First-principles data

Task: estimate the GGA-PBEsol result for VNb2W3 (P4/mmm).
Answer: N(E) within ~0.2 eV of EF 0.706 states/eV per atom, G_VRH 72.24 GPa, Young's modulus (Voigt–Reuss–Hill average) 197.8 GPa, second-order elastic constant C11 394.6 GPa, second-order elastic constant C12 178.5 GPa and second-order elastic constant C13 179.3 GPa